[r2SCAN+U] RbNaNpF₆ (P3̄1c, No. 163): site-resolved magnetic moment (Np) = 2.58 μB
[r2SCAN+rVV10] RbScTe₂ (P6₃/mmc, No. 194): hole effective mass in the ab plane = 0.34 m0, c-axis hole mass mh,c = 48 m0
[DFT (r2SCAN)] NaSi₂O₄(OH)·H₂O (Fdd2, No. 43): elastic stiffness constant C11 = 61.6 GPa, elastic stiffness constant C12 = 51.6 GPa, elastic stiffness constant C13 = 19.2 GPa, elastic stiffness constant C22 = 117 GPa, elastic stiffness constant C23 = 30.2 GPa, elastic stiffness constant C33 = 80.1 GPa
[r2SCAN shifted to the HSE06 gap] Na₄Pm₃ErS₈ (R3̄m, No. 166): ordinary refractive index at 589 nm = 2.40, RI at 589 nm (along c) = 2.25
[r2SCAN+rVV10] NaUO₃Cl (P2₁/m, No. 11): hole effective mass along the a axis = 3.2 m0, hole effective mass along the b axis = 3.5 m0
[r2SCAN+rVV10] Rb₂BeCl₄ (P2₁/m, No. 11): energy above hull (E_hull) = 13 meV/atom, cohesive energy = 3.67 eV atom⁻¹, D_calc = 2.80 g/cm³
[DFT (r2SCAN)] PtS2 (Fd-3m): bandgap pressure coefficient αP = 0.9 meV/GPa, calculated slope of Eg versus the natural logarithm of volume = -0.06 eV, calculated dE_g^dir/d ln V = -1.22 eV, modulus of hydrostatic compression = 59.8 GPa
[DFT (r2SCAN)] Mg₄PdAg (F4̄3m, No. 216): average partial charge on magnesium by Bader partitioning = 1.42 e, average partial charge on palladium by Bader partitioning = -3.26 e, average partial charge on silver by Bader partitioning = -2.42 e
[DFT (r2SCAN)] BaSc₂S₄ (Pnma, No. 62): hole effective mass along the a axis = 0.43 m0, c-axis hole mass mh,c = 1.6 m0, hole effective mass along the b axis = 2.0 m0
[DFT (r2SCAN)] Pt₅Au (P4/mmm, No. 123): intraband plasma frequency = 6.46 eV, square root of the mean-square Fermi velocity = 4.52 ×10⁵ m/s, ρλ = 6.46 ×10⁻¹⁶ Ω m², lowest free-carrier plasma energy = 5.74 eV, largest principal value of ωp = 6.79 eV, product of resistivity and electron mean free path along the most favourable axis = 5.69 ×10⁻¹⁶ Ω m²
[DFT (r2SCAN)] CdGa₄P₄S (R3m, No. 160): 4d-projected electron count per Cd site in the occupied bands = 10, normalized first moment of the occupied Cd 4d projected density of states about the VBM = -8.37 eV, 4s-projected electron count per Ga site in the occupied bands = 1.0, normalized first moment of the occupied Ga 4s projected density of states about the VBM = -7.17 eV, 4p-projected electron count per Ga site in the occupied bands = 1.8, 3p-projected electron count per P site in the occupied bands = 3.8
[DFT (r2SCAN)] Y3AuO6 (P-1): energy separation between the two highest valence bands = 0.24 eV